A nanosheet of V2Se [P4/nmm] (2 layers) was studied in r2SCAN+D3(BJ), where its cleavage energy equals 0.77 J/m².
Within HISS, a Fe2Zr3Si4(010) slab [C2/m] (7.8 Å film) is found to have a WF of 4.22 eV.